Computed values

Compound  System  Functional  Remark  Shortest Si-Ru bond length between adsorbate and surface [Å]
SiF2 adsorbed on Ru(0001)-(2×2)-O with 0.25 ML O in hcp hollows  adsorbed without dissociation, 0.99/nm²  rev-vdW-DF2  a bond of the surface opens  2.40